Simulation summary

## Rb2Ba2BiSb in P-4m2, no. 115
DFT (r2SCAN) results
remark: without LO-TO splitting
maximum zone-center phonon frequency (no LO-TO splitting): 109 1/cm

## AuGeAs2 in C2/m, no. 12, at a pressure of 10 GPa
r2SCAN-L results
D(E) averaged from about 0.2 eV below to about 0.2 eV above EF: 0.334 states/eV per atom
average electron speed at the Fermi level: 9.469 10⁵ m/s

## LaScO3 in P-6m2
r2SCAN+D3(BJ) results
average electron effective mass: 0.55 m_0

## NiAlAs in F-43m, no. 216, constrained to the NiAlP lattice
DFT (LDA) results
magnetic moment per atom: 0.00 Bohr magnetons per atom

## Pb3InO in Pm-3m, no. 221
SevenNet-0 (machine-learned potential) results
average volume per atom: 27.4 Å³ per atom

## MgGa3 in I4/mmm, no. 139
DFT (PBEsol) results
D(E) averaged from about 0.2 eV below to about 0.2 eV above EF: 0.350 states/eV per atom
average electron speed at the Fermi level: 12.72 10⁵ m/s
direction-averaged Drude plasma frequency: 9.527 eV
basal-plane Drude plasma energy ħω_p: 9.568 eV
Drude plasma frequency for light polarized along c: 9.446 eV
bulk resistivity × MFP, directional mean: 7.483 10⁻¹⁶ Ω m²

## TaNbMo2P4 in Pmm2, no. 25
PET-OMAD-S (machine-learned potential) results
average volume per atom: 14.8 Å³ per atom

## In3Al2P4Sb in R3m, no. 160
DFT (r2SCAN) results
remark: without LO-TO splitting
maximum zone-center phonon frequency (no LO-TO splitting): 436 1/cm

## HgZn3TeS3 in Cm, no. 8
DFT (PBEsol) results
transverse sound velocity vt of the polycrystalline aggregate: 2.111 km s⁻¹
Debye temperature (elastic): 248.8 K

## CdCN2 in R-3m, no. 166, uniaxial [1-100] strain of +1.5%
DFT (PBEsol) results
remark: without LO-TO splitting
maximum zone-center phonon frequency (no LO-TO splitting): 2037 1/cm

## Cu2InAlS2Se2 in C2
M06-2X results
theoretical band-gap energy: 4.68 eV

## Hf2NbIn in Cmmm, no. 65
DFT (r2SCAN) results
average volume per atom: 20.9 Å³ per atom

## ScBiS2 in C2/c, no. 15
hybrid DFT (HSE06) results
D(E) averaged from about 0.2 eV below to about 0.2 eV above EF: 0.117 states/eV per atom

## Mg3Pd6Ag2Au in C2/m, no. 12
MVS results
D(E) averaged from about 0.4 eV below to about 0.4 eV above EF: 0.295 states/eV per atom

## Al2S2IBr in Cm, no. 8, strained +1.2% in shear between [010] and [100]
PET-OMat-S+D3(BJ) (machine-learned potential) results
remark: without LO-TO splitting
maximum zone-center phonon frequency (no LO-TO splitting): 481 1/cm

## SrCa2Se3 in P-3m1, no. 164, constrained to the SrCa2S3 lattice
DFT (r2SCAN) results
mean NN distance: 2.892 angstrom
average distance from the Se site to its 6 nearest neighbors: 2.911 angstrom

## Ba2YAgO4 in P4/mmm, no. 123
DFT (PBEsol) results
formation energy per atom: -2.49 eV per atom

## Ca2Bi2AlBO8 in Cm, no. 8
DFT (r2SCAN) results
remark: doubtful
average electron effective mass: 1.00 m_0

## Hf3CN2 in Immm, no. 71
HSE12s results
D(E) averaged from about 0.2 eV below to about 0.2 eV above EF: 0.209 states/eV per atom

## TiIrPtAu in Pmmm
hybrid DFT (HSE06) results
remark: without LO-TO splitting
maximum zone-center phonon frequency (no LO-TO splitting): 200 1/cm

## stannite Cu2ZnSiTe4, uniaxial [110] strain of +1.5%
DFT (r2SCAN) results
E_strained − E_unstrained: 1.347 meV/atom
uniaxial stress (tension positive): 1.078 GPa

## Ta8Si3C in P-3m1, no. 164
DFT (PBEsol) results
theoretical band-gap energy: 0.00 eV

## Cs2BrClF2 in I4mm, no. 107
DFT (r2SCAN) results
average volume per atom: 30.0 Å³ per atom

## NaHf2N3 in P-3m1, +0.5% biaxial strain in the (0001) plane
BLYP results
remark: without LO-TO splitting
maximum zone-center phonon frequency (no LO-TO splitting): 611 1/cm